Simulation summary

## NbWS4 (P2/m, no. 10)
vdW-DF2 results
density of states within about 0.4 eV of the Fermi level: 0.580 states/eV per atom
highest zone-centre vibration of the computed cell: 356.3 cm⁻¹

## antiperovskite Ni3ZnC
TM results
density of states within about 0.4 eV of the Fermi level: 0.702 states/eV per atom

## Ta4Nb4CoRu (Cmmm, no. 65)
HSE results
density of states within about 0.4 eV of the Fermi level: 0.582 states/eV per atom
spin polarisation near the Fermi level: 10.09 %
largest spin moment on one atom: 1.854 μB
energy of mixing from Ta2Nb2Ru and Ta2Nb2Co in the I4/mmm structure: -94.70 meV/atom

## Fe9ZnCd2 (Cmmm, no. 65)
r²SCAN results
density of states within about 0.4 eV of the Fermi level: 0.914 states/eV per atom
spin polarisation near the Fermi level: -72.08 %
largest spin moment on one atom: 2.761 μB

## Hf2Ti4CN5 (P3m1, no. 156)
r²SCAN results
density of states within about 0.4 eV of the Fermi level: 0.352 states/eV per atom

## PdPt2TeS4Se (P1, no. 1)
optB88-vdW results
density of states within about 0.4 eV of the Fermi level: 0.301 states/eV per atom

## ZrTi2AgN (P4/mmm, no. 123)
HSE results
density of states within about 0.4 eV of the Fermi level: 0.508 states/eV per atom

## Mg3MoW2Rh6 (Cmmm, no. 65)
HSE results
density of states within about 0.4 eV of the Fermi level: 0.457 states/eV per atom
highest zone-centre vibration of the computed cell: 342.2 cm⁻¹
energy of mixing from MgWRh2 and MgMoRh2 in the P4/mmm structure: -4.880 meV/atom